DFT results

Calculations on halite-structure MgO with 2 B at Mg sites plus 1 Mg vacancy, 16 formula units per cell (lowest-energy configuration found, zero stress, space group Fmm2) with r²SCAN+rVV10 (remark: not checked against measurements) yield an oxygen character of the valence-band-edge states of 0.97, a CBM O fraction of 0.53, a CBM Mg fraction of 0.40 and a CBM B fraction of 0.07. With r²SCAN+rVV10, we obtain for a rocksalt MgO/ZnO (001) superlattice (1/1 cation-plane stacking, zero stress, P4/mmm symmetry) (remark: not checked against measurements) an oxygen character of the valence-band-edge states of 0.68, a zinc character of the valence-band-edge states of 0.32, a CBM Zn fraction of 0.60, a CBM O fraction of 0.35 and a CBM Mg fraction of 0.05. Calculations on BaZrO3 perovskite with 2 Ta on Zr sites and 1 barium vacancy per 8 f.u. (lowest-energy configuration found, relaxed to zero stress, space group R-3m) with r²SCAN+rVV10 (remark: not checked against measurements) yield an oxygen character of the valence-band-edge states of 0.99, a CBM Zr fraction of 0.53, a CBM Ta fraction of 0.37, a CBM Ba fraction of 0.05 and a CBM O fraction of 0.05. Calculations on anatase TiO2:Sc,Li (1 Sc replacing Ti, 1 interstitial Li, 16-formula-unit cell) (most stable configuration found, fully relaxed cell, orthorhombic Pmm2) with r²SCAN+rVV10 (remark: not checked against measurements) yield an oxygen character of the valence-band-edge states of 0.97 and a CBM Ti fraction of 0.97. Calculations on LaLuO3 perovskite (film orientation: (111), biaxial strain: +2%, SG: P21/c) with r²SCAN+rVV10 (remark: not checked against measurements; 4f levels left out) yield an oxygen character of the valence-band-edge states of 0.88, a lutetium character of the valence-band-edge states of 0.07, a lanthanum character of the valence-band-edge states of 0.05, a CBM La fraction of 0.72 and a CBM Lu fraction of 0.26. Calculations on perovskite BaTiO3 with 2 Na for Ba and 2 Nb for Ti in 8 formula units (one quasi-random cell, stress-free, space group Cm) with r²SCAN+rVV10 (remark: not checked against measurements) yield an oxygen character of the valence-band-edge states of 0.99, a CBM Ti fraction of 0.73, a CBM Nb fraction of 0.20 and a CBM O fraction of 0.06. Calculations on a rutile TiO2 supercell (16 formula units) with 1 Ga and 1 Sb substituting for Ti atoms (lowest-energy configuration found, zero stress, space group Fmm2) with r²SCAN+rVV10 (remark: not checked against measurements) yield an oxygen character of the valence-band-edge states of 0.98 and a CBM Ti fraction of 0.93. With r²SCAN+rVV10, we obtain for perovskite CaTiO3 with 1 Ba for Ca and 1 Hf for Ti in 8 formula units (one quasi-random cell, stress-free, space group P1) (remark: not checked against measurements) an oxygen character of the valence-band-edge states of 0.98, a CBM Ti fraction of 0.91 and a CBM O fraction of 0.07. With r²SCAN+rVV10, we obtain for perovskite-phase SrTiO3 with Bi occupying 4 of the Sr sites and Sc occupying 4 of the Ti sites in 8 formula units (SQS (one configuration), zero-stress relaxation, space group Cc) (remark: not checked against measurements) an oxygen character of the valence-band-edge states of 0.73, a bismuth character of the valence-band-edge states of 0.24, a CBM Ti fraction of 0.83, a CBM O fraction of 0.10 and a CBM Sc fraction of 0.05. With r²SCAN+rVV10, we obtain for perovskite-phase BaTiO3 with La occupying 3 of the Ba sites and Al occupying 3 of the Ti sites in 8 formula units (single SQS, zero stress, space group Cm) (remark: not checked against measurements) an oxygen character of the valence-band-edge states of 0.97 and a CBM Ti fraction of 0.95. With r²SCAN+rVV10, we obtain for a (001) superlattice composed of the perovskites BaTiO3 and BaZrO3 (3 and 1 cation planes in turn, stress-free, space group Pmc21) (remark: not checked against measurements) an oxygen character of the valence-band-edge states of 0.99, a CBM Ti fraction of 0.84, a CBM O fraction of 0.08 and a CBM Zr fraction of 0.07. Calculations on BaZrO3 perovskite with 2 In on Zr sites and 1 oxygen vacancy per 8 f.u. (most stable configuration found, fully relaxed cell, orthorhombic Pmm2) with r²SCAN+rVV10 (remark: not checked against measurements; its symmetry isn't settled) yield an oxygen character of the valence-band-edge states of 0.90, an indium character of the valence-band-edge states of 0.08, a CBM In fraction of 0.40, a CBM O fraction of 0.38, a CBM Zr fraction of 0.14 and a CBM Ba fraction of 0.08.